DFT-r2SCAN predicts that a lithium-for-zinc substitution in zinc blende ZnSe (charge -1, Td symmetry, atom: the defect's Li, with 4 Se as neighbours) has a single-atom (Einstein) wavenumber (stiffest axis, with all other atoms held) of 375 cm-1, a single-atom (Einstein) wavenumber (middle axis, with all other atoms held) of 370 cm-1 and a single-atom (Einstein) wavenumber (softest axis, with all other atoms held) of 369 cm-1. r2SCAN+rVV10 predicts that Y+V co-substituted HfO2 with the tetragonal P42/nmc structure (cation-site fractions: 3.12% Y, 3.12% V) (0 GPa, Hf30YVO64 quasirandom supercell, single configuration) (remark: the tetragonal cell is distorted, and is tetragonal only on average) has a volume per cation site of 33.32 Å³. DFT-PBEsol gives the band of the O-H stretch of OH bonded to Si (one mode per cell) at the reacting site before the step O-SiMe3* + SiCl4 → O-SiCl3* + SiMe3Cl (earlier: SiMe3(NMe2) binds at O-H and loses NMe2 as HNMe2) on α-cristobalite SiO2(101) with a single-silanol density of 4.9 nm⁻² (slab model with a cell area of 1.6 nm²) a mean length of the stretching bonds of 0.975 Å. HSE06-D3(BJ)//r2SCAN+rVV10 predicts that the ligand transfer F* + Sn(acac)2 → acac* + SnF(acac), which hands acac to a top Al atom (originally bonded to 2 O and 2 F) on fluorinated α-Al2O3(0001), with 10.2 F per nm² (1.37 nm² cell) (remark: r2SCAN+rVV10 missed its lab check on barriers; a lower path may exist; a more strongly bound state lies off this path; the saddle covers only part of the step; the saddle may be that of another motion; the starting site has a lower form) has an overall barrier (largest rise from any state to a later one, desorption included) of 0.97 eV. rev-vdW-DF2 gives RuOF4* → RuF4* + O* on Ru(0001) precovered with 23.6 B/nm² (periodic surface cell of 1.02 square nanometres) (remark: the layer has a lower arrangement that the search missed; the surface itself rearranges; the layer rearranges into a higher form than its reference, and a lower one may exist; the search may have missed a lower arrangement of the layer; further bonds break past the saddle) a Ru-O distance in the transition state (breaking bond) of 3.25 Å, a magnitude of the transition state's imaginary frequency (rigid slab) of 28 cm-1, a net Bader charge on the adsorbate in the transition state of -2.73 e and a zero-point correction to the forward barrier of -0.01 eV. PBEsol on HSE06 geometries gives substitutional tellurium paired with the oxygen interstitial in Si-I (charge +1, spin 1/2, about Cs symmetry, nucleus: Te with 4 Si at 2.58 to 2.68 Å, part of the defect, 2.68 Å from the atom with the most spin) (remark: probably depends on the cell's size) a net spin on the atom (in its Voronoi cell) of 0.025 electrons. DD-r2SCAN + one-dimensional multiphonon theory with HSE06 coupling gives Cr on Ge's site in rutile GeO2 in P42/mnm (net spin 1 μB at charge +1 and 2 μB at charge 0) (remark: a lower electronic state was found; other routes probably dominate; depends on where the coupling is taken; such values missed their lab check badly, and real capture can be far faster) a direct multiphonon capture cross-section at 300 K (hole capture at charge 0) of 1.2e-18 cm². LAK on r2SCAN geometries predicts that an In atom (bonded to 6 O; 3.53 Å from the defect) at an O vacancy with one H 2.1 Å away (charge -1; as H on metal; the missing O was bonded to 2 Ga and 1 Zn; the metals nearest to the vacant site are Ga at 1.4 Å, Ga at 1.4 Å, Zn at 2.1 Å, In at 3.1 Å and Zn at 3.1 Å) in amorphous In-Ga-Zn oxide (In:Ga:Zn = 1:1:2) (remark: such values missed their lab check, which had only other elements; a learned potential made the glass; metals trap two of the electrons, and in HSE06 such forms are almost never as stable as charge +1) has a quadrupole coupling C_Q of ¹¹⁵In of 184 MHz.